First-principles data

Ir4In3Pb3 (P2/m), 1/1 superlattice by OFR2 => DOS within ~0.4 eV of EF 0.449 states/eV per atom
Cr3Sn (P63/mmc) by AM05 => DOS within ~0.4 eV of EF 1.197 states/eV per atom
delta-AuSn by HSE => DOS within ~0.4 eV of EF 0.299 states/eV per atom
Pt5Ru (Cmmm) by GAM => DOS within ~0.4 eV of EF 1.620 states/eV per atom
RuWO4 (Cmmm), 1/1 superlattice by WC => DOS within ~0.4 eV of EF 0.497 states/eV per atom, polycrystalline shear modulus in the Voigt-Reuss-Hill approximation 108.3 GPa, VRH Young's modulus 288.1 GPa, largest normal-mode wavenumber at the simulation cell's Brillouin-zone center 772.9 cm⁻¹, VRH Poisson's ratio 0.330, speed of sound (longitudinal, polycrystalline) 6.914 km s⁻¹
Ti4ZnGaN2 (P-6m2), 1/1 superlattice by SOGGA => DOS within ~0.4 eV of EF 0.444 states/eV per atom
NiMoAs2 (P63/mmc) by optPBE-vdW => DOS within ~0.4 eV of EF 0.475 states/eV per atom
PtSi2 (Fm-3m) by OFR2 => DOS within ~0.4 eV of EF 0.281 states/eV per atom